First-principles data

Q: What does r²SCAN give for orthorhombic ScRuSi (space group Pnma, no. 62)?
A: The magnetic moment per atom is 0.00 μB/atom.

Task: estimate the r²SCAN+rVV10 result for the (101) surface of Zn2Si2AsP3 (space group C2).
Answer: γ$_{surf}$ 1.10 J/m^2

Task: estimate the r²SCAN result for monoclinic KSbS$_2$ (space group C2/c, no. 15).
Answer: shear modulus G 9 GPa and tensile modulus 24 GPa

Task: estimate the HSE result for Rb5Au2Bi (space group I4/mcm).
Answer: calculated bandgap 0.25 eV